Within r2SCAN+rVV10, the reaction H2 → H* + H* (on the surface's metal atoms) on O-precovered Mo(110) (θ = 0.5 ML, threefold hollows, 2×1 structure) (1.12 nm² surface unit cell) is found to have a Bader charge of the reacting Mo atom at the transition state of 0.52 e.
The reaction O-Mo(NtBu)2(NMe2)* + H → O-Mo(NtBu)2* + HNMe2 (ligand's removal by a hydrogen atom; following O-H* + Mo(NtBu)2(NMe2)2 → O-Mo(NtBu)2(NMe2)* + HNMe2; the grafted Mo is bonded to one O of the surface) on hydroxylated α-cristobalite SiO₂(101) with 4.9 single silanols per nm² (surface cell area 1.63 nm²) was studied in r2SCAN+rVV10, where its Bader charge of the reacting Mo atom at the transition state equals 2.17 e, its Bader charge of the reacting N atom at the transition state equals -1.00 e and its Bader charge of the reacting H atom at the transition state equals -0.05 e.
The reaction Mo(NMe2)4 → Mo(NMe2)3* + NMe2* (Mo(NMe2)4 = tetrakis(dimethylamido)molybdenum) at a full inhibitor layer of butanethiol (bound by BuSH → C4H9* + S* + ½ H2; 2.7 per nm²), less one molecule per cell, on bare W(110) (1.48 nm² cell) was studied in r2SCAN+rVV10 (remark: the inhibitors move aside, over an unknown barrier), where its Bader charge of the reacting Mo atom at the transition state equals 1.33 e and its Bader charge of the reacting N atom at the transition state equals -1.16 e.